YGa2AlN4 (Pmm2), V_Ga⁰ center, 32-atom host supercell, chemical potentials taken from the elemental phases
functional: SOGGA
remark: doubtful: it includes the strain energy of another functional's geometry
formation energy: 6.93 eV

ZrPd14Sn (P4/mmm), V_Pd⁰ center (site 4 of 5), 32-atom host supercell, chemical potentials taken from the elemental phases
functional: r2SCAN-L
remark: doubtful: it includes the strain energy of another functional's geometry
formation energy: 0.86 eV

BaRuCoO5 (C2/c), neutral Ba vacancy, 32-atom cell, from the pure elements
functional: DFT-HSE06
remark: doubtful: it includes the strain energy of another functional's geometry
formation energy: 9.57 eV

Cd4Sn5GeO16 (P-1), V_O⁰ center (site 8 of 8), 26-atom host supercell, chemical potentials taken from the elemental phases
functional: DFT-r2SCAN
formation energy: 3.11 eV

B2 YIn (Pm-3m), neutral In vacancy, 32-atom cell, Y-rich
functional: DFT (LDA)
remark: doubtful: it includes the strain energy of another functional's geometry
formation energy: 0.58 eV

Ag2SnSiTe4 (Fmm2), neutral Sn vacancy, 32-atom cell, from the pure elements
functional: DFT-r2SCAN
formation energy: 0.86 eV

Au4AlP10 (R3m), V_P⁰ center (site 3 of 4), 30-atom host supercell, chemical potentials taken from the elemental phases
functional: DFT-r2SCAN
formation energy: 1.29 eV

NaBe4As3 (R-3m), V_As⁰ center (4-fold site), 32-atom host supercell, chemical potentials taken from the elemental phases
functional: DFT-r2SCAN
formation energy: 3.40 eV

SnGe3SeTe3 (Cm), neutral Te vacancy (next to 4 Ge and 2 Sn), 48-atom cell, from the pure elements
functional: PET-MAD-S 1.6 (machine-learned potential)
formation energy: 1.78 eV

YPd6Al (P4/mmm), H_i⁰ center, 32-atom host supercell, chemical potentials taken from the elemental phases
functional: r2SCAN+D3(BJ)
formation energy: -0.41 eV

Li2PtAl (F-43m), Li_Al⁰ center, 64-atom host supercell, chemical potentials taken from the elemental phases
functional: DFT-r2SCAN
formation energy: 1.07 eV

ZrPd9Sb2 (P4/mmm), Zr_Sb⁰ center, 24-atom host supercell, chemical potentials taken from the elemental phases
functional: SOGGA11
formation energy: -1.68 eV

La8Sn5P (I-4), V_La⁰ center (9-fold site), 28-atom host supercell, chemical potentials taken from the elemental phases
functional: DFT-HSE06
remark: doubtful: it includes the strain energy of another functional's geometry
formation energy: 2.61 eV

TaPt2S3Se3 (P3m1), neutral S vacancy (site 2 of 3), 36-atom cell, from the pure elements
functional: r2SCAN+D3(BJ)
formation energy: 2.14 eV

RhAl3 (P42/mnm), V_Rh⁰ center, 32-atom host supercell, Rh-rich regime
functional: PET-OMAD-S (machine-learned potential)
formation energy: 2.67 eV

Mn2TiCrTe6 (R3), V_Te⁰ center (site 2 of 2), 30-atom host supercell, chemical potentials taken from the elemental phases
functional: DFT-PBEsol
formation energy: 2.22 eV